r2SCAN+rVV10 gives In12Pt7La2 [P-6] a theoretical E_gap of 0.00 eV.